Calculated properties

Neutral Va<sub>N</sub> (site 2 of 2) in C1 Ga4 N3 Zr8 (P-3m1) (supercell of 48 atoms) was studied in r2SCAN+rVV10, where its density of states within about 0.4 eV of the Fermi energy equals 0.395 states/eV per atom.

Within r²SCAN, Cd2 Ge1 P4 Pb1 (I-4) is found to have a cell volume per atom of 25 A^3/atom.

Within PET-OMat-S (machine-learned potential), Mg2Cd3S4Te (R3m) is found to have a ΔH<sub>f</sub> of -0.8 eV/atom.

Lu substituting for Er in ErH2O2Cl (P21/m) (1 in 4) was studied in HSE06, where its calculated widest band gap in the vicinity of the Fermi level equals 5.663 eV, its calculated gap between the highest occupied and lowest unoccupied levels equals 5.663 eV, its total spin magnetic moment of the cell equals 9 μ_B and its largest atomic spin magnetic moment equals 2.960 μ_B.

A neutral Ir-on-Al antisite (13-fold site) in Ir2CoAl4 (R-3m) (28-atom cell) was studied in r²SCAN, where its average nearest-neighbor outward relaxation at the defect site equals 0.011 Å and its greatest distance moved by any host atom equals 0.100 Å.

Within LDA, the (10-10) surface plane of Rh2 Sr1 (P6<sub>3</sub>/mmc) (film 9.3 angstroms in thickness) (remark: doubtful: it includes the strain energy of another functional's geometry) is found to have a surface energy σ of 1.6 J m⁻².

F<sub>O</sub> (next to 1 As) in As3 Cd1 Cs1 O6 (R3) (with 16.7% fluorine) was studied in GGA-PBEsol (remark: doubtful), where its mean separation between the doped site and its nearest neighbour (NN) equals 1.985 Å and its per-atom volume change ΔV/V<sub>0</sub> equals 9.557 %.

The (110) surface of CaZn2Al2 (P4/nmm) (8.3 Å film) was studied in r2SCAN+D3(BJ), where its surface energy σ equals 1.3 J m⁻².

Neutral In<sub>P</sub> (site 1 of 3) in Ga5 In1 P6 (P-4m2) (supercell of 24 atoms) was studied in r²SCAN (remark: doubtful: the moment doesn't fit the electron count, so bands are partly filled on this k-mesh), where its total spin magnetic moment of the cell equals 0.500 μ_B and its largest atomic spin magnetic moment equals 0.097 μ_B.

The (001) surface plane of Ir1 Rh2 (I4<sub>1</sub>/amd) (film 11.4 angstroms in thickness) was studied in PBEsol+DMFT, where its long-time d-shell moment in the paramagnet (maximum over sites) equals 0.150 μ_B, its largest instantaneous d-shell moment m<sub>inst</sub> equals 1.318 μ_B and its mass enhancement m*/m equals 1.140.

Within r2SCAN+D3(BJ)-ATM, S<sub>P</sub> (next to 4 In) in Al3 In2 P5 (I-4m2) (site fraction 1/25) is found to have a substitution energy of 0.3 eV.

Within HSE06, chalcopyrite silver indium selenide (I-42d) is found to have a calculated widest band gap in the vicinity of the Fermi level of 0.935 eV and a calculated gap between the highest occupied and lowest unoccupied levels of 0.935 eV. Experiment gives it a band gap of 1.24 eV (chalcopyrite).

Sn<sub>Ga</sub> in As1 Ga1 In2 P2 (I-4m2) (site fraction 1/5) was studied in r2SCAN+D3(BJ)-ATM, where its substitution energy equals 1.5 eV.

Neutral Ni<sub>i</sub> in As4 Ca2 Ni1 Pd3 (P-4m2) (supercell of 30 atoms) was studied in r²SCAN, where its density of states within about 0.4 eV of the Fermi energy equals 0.462 states/eV per atom.

Within r²SCAN, neutral Va<sub>Ni</sub> (6-fold site) in Ni7 Ti6 (R-3m) (52-atom cell, Ti-rich growth conditions) is found to have an E<sub>form</sub> of 1.7 eV.

Mg4 S1 Se2 Sn1 Te2 (Pm) was studied in HSE03 (remark: doubtful: it includes the strain energy of another functional's geometry), where its alloy formation enthalpy from the R3m parent compounds Mg<sub>4</sub>SnS<sub>3</sub>Te<sub>2</sub> and Mg<sub>4</sub>SnSe<sub>3</sub>Te<sub>2</sub> equals 4.152 meV per atom.

Within GGA-PBEsol, WMo2Ge4Si2 (Fmm2) is found to have a softest optical mode frequency at q = 0 (negative if unstable) of 117.2 cm^-1.

Within r²SCAN, S<sub>As</sub> in cesium arsenide (P6<sub>3</sub>cm) (site fraction 1/6) is found to have a substitution energy of -1.4 eV.

Within HSE06, neutral Va<sub>Sc</sub> in Ba1 Pt2 Sc2 (I4/mmm) (25-site supercell, all Δμ = 0 relative to the elemental phases) (remark: doubtful: it includes the strain energy of another functional's geometry) is found to have an E<sub>form</sub> of 1.6 eV.

Neutral Va<sub>Ge</sub> (site 1 of 2) in Ge3 O8 Ti1 (P2/m) (supercell of 48 atoms) was studied in HISS, where its calculated gap between the highest occupied and lowest unoccupied levels equals 0.025 eV and its largest atomic spin magnetic moment equals 0.833 μ_B.

Al1 La2 Si1 (Amm2) was studied in PET-OMAD-S (machine-learned potential) (remark: without LO-TO splitting), where its highest phonon wavenumber at q = 0 (without LO–TO splitting) equals 326 cm^-1.

Within LDA, a neutral Ga-on-Y antisite in Y2Cu4GaAl3 (P-4m2) (30-atom cell) is found to have a density of states within about 0.4 eV of the Fermi energy of 0.444 states/eV per atom.

Neutral Va<sub>N</sub> (site 2 of 4) in Ge1 N4 Si2 (P2<sub>1</sub>/m) (28-site supercell, all Δμ = 0 relative to the elemental phases) was studied in r²SCAN, where its E<sub>form</sub> equals 4.0 eV.

The (001) surface plane of Al1 Ga2 Sr1 (Pnma) (film 5.7 angstroms in thickness) was studied in GGA-PBEsol, where its surface energy σ equals 0.9 J m⁻².

The (100) surface plane of Ca1 In1 Mg1 (Pnma) (film 7.7 angstroms in thickness) was studied in LDA, where its density of states within about 0.2 eV of the Fermi energy equals 0.630 states/eV per atom.

Cd<sub>Mg</sub> in B2 Mg2 Rh5 Zn1 (P4/mbm) (site fraction 1/8) was studied in r2SCAN+SOC, where its density of states within about 0.4 eV of the Fermi energy equals 0.319 states/eV per atom.

A neutral B-on-S antisite (site 3 of 6) in Ag9BS6 (P1) (32-atom cell, from the pure elements) was studied in MS0 (remark: doubtful: it includes the strain energy of another functional's geometry), where its E<sub>form</sub> equals 2.5 eV.

Within GGA-PBEsol, C1 N2 Ti9 Zn3 (P-3m1) is found to have a cell volume per atom of 14 A^3/atom.

Within SCAN+rVV10, Cd5 S8 Zn3 (Pm) is found to have a calculated band gap of 1.7 eV.

Within HSE06, the (10-10) surface of AuBi (P63/mmc) (4.0 Å film) is found to have a calculated band gap of 0.0 eV.

Nb substituting for Cr in CrO2F2 (P21/c) (1 in 8) was studied in r2SCAN+rVV10 (remark: doubtful: this method may have relaxed the cell to another structure than the given one), where its substitution energy equals -1.5 eV.

Within HSEsol, Ir1 V5 (Cmmm) is found to have a density of states within about 0.2 eV of the Fermi energy of 0.549 states/eV per atom.